First-principles data

GFN1-xTB (tight binding) run on Cu4Cl3Br (space group P3m1, trigonal), uniaxially strained by +2.4% along [1-100], zero transverse strain finished: E_strained − E_unstrained = 2.811 meV per atom, longitudinal stress in uniaxial tension (+) or compression (−) = 1.724 GPa
MACE-MPA-0 (machine-learned potential) run on V2STe2 (space group P3m1, trigonal), (0001) plane strained biaxially by -2.4% finished: E_strained − E_unstrained = 9.630 meV per atom, average in-plane stress (σxx + σyy)/2 (tensile > 0) = -2.726 GPa
PET-OMat-S (machine-learned potential) run on SnTiC2 (space group R-3m), -1.2% biaxial strain in the (0001) plane finished: E_strained − E_unstrained = 3.865 meV per atom, average in-plane stress (σxx + σyy)/2 (tensile > 0) = -4.478 GPa
EAM (force field) run on Fe3PtNi8 (space group Pmmm, orthorhombic), (100) plane strained biaxially by +3% finished: E_strained − E_unstrained = 6.782 meV per atom, average in-plane stress (σxx + σyy)/2 (tensile > 0) = 2.586 GPa
PBE+D3 run on LiBaBi (space group P-62m, hexagonal), uniaxially strained by +2% along [0001], zero transverse strain finished: E_strained − E_unstrained = 2.364 meV per atom, longitudinal stress in uniaxial tension (+) or compression (−) = 1.093 GPa
DFT-PBEsol run on LiIrAu (space group Imma, orthorhombic), -1.2% uniaxial strain parallel to [100] (remark: doubtful) finished: E_strained − E_unstrained = 2.083 meV per atom
DFT (LDA) run on In4PAs2Sb (space group R3m), +3% biaxial strain in the (0001) plane, other dimensions held finished: E_strained − E_unstrained = 20.28 meV per atom, average in-plane stress (σxx + σyy)/2 (tensile > 0) = 3.542 GPa
SevenNet-0 (machine-learned potential) run on HfZr2Ti3N6 (space group P3m1, trigonal), (11-20) plane strained biaxially by +0.5% finished: E_strained − E_unstrained = 0.662 meV per atom, average in-plane stress (σxx + σyy)/2 (tensile > 0) = 1.949 GPa
MACE-MPA-0 (machine-learned potential) run on BaSrTi2O6 (space group Imm2), +3.6% biaxial strain in the (010) plane finished: E_strained − E_unstrained = 13.12 meV per atom, average in-plane stress (σxx + σyy)/2 (tensile > 0) = 3.808 GPa
SevenNet-l3i5 (machine-learned potential) run on CdInAlO4 (space group R3m, rhombohedral), (0001) plane strained biaxially by +1.5%, remaining dimensions unchanged finished: E_strained − E_unstrained = 5.387 meV per atom, average in-plane stress (σxx + σyy)/2 (tensile > 0) = 4.368 GPa
MACE-MPA-0 (machine-learned potential) run on Fe12Pt3Pd (space group I4/mmm, tetragonal), uniaxially strained by +2% along [001], zero transverse strain finished: E_strained − E_unstrained = 3.011 meV per atom, longitudinal stress in uniaxial tension (+) or compression (−) = 3.784 GPa
MACE-MPA-0 (machine-learned potential) run on LaYAl2O6 (space group R32, rhombohedral), (0001) plane strained biaxially by +1%, remaining dimensions unchanged finished: E_strained − E_unstrained = 3.244 meV per atom, average in-plane stress (σxx + σyy)/2 (tensile > 0) = 4.711 GPa